Task: estimate the r2SCAN+rVV10 result for Sb adatom on freestanding h-BN monolayer with one missing hexagonal ring (six atoms) (as-landed position, N<sub>sheet</sub> = 66 with PBC).
Answer: highest occupied level relative to vacuum on the atom side -5.23 eV and bottom empty electronic level, measured from the vacuum level on the side where the atom sits -3.69 eV

Q: What does HSE06+rVV10 on r2SCAN+rVV10 geometries give for one Ca atom on free-standing pristine monolayer 1T-SnS2 (where it lands, in a periodic sheet of 48 atoms)?
A: The highest occupied level relative to vacuum on the atom side is -5.27 eV and the bottom empty electronic level, measured from the vacuum level on the side where the atom sits is -4.08 eV.

Task: estimate the r2SCAN+rVV10 result for single K atom on unsupported 1H-phase WSe<sub>2</sub> monolayer with a W vacancy and three of the Se atoms bonded to it also missing, cut from the upper face (adatom arriving from the upper side, at its relaxed position, 77-atom periodic layer).
Answer: highest occupied level relative to vacuum on the atom side -4.30 eV and bottom empty electronic level, measured from the vacuum level on the side where the atom sits -3.89 eV

Q: What does r2SCAN+rVV10 give for single cadmium adatom on an unsupported perfect monolayer of h-BN (as-landed position, N<sub>sheet</sub> = 72 with PBC)?
A: The highest occupied level relative to vacuum on the atom side is -5.71 eV and the bottom empty electronic level, measured from the vacuum level on the side where the atom sits is -1.11 eV.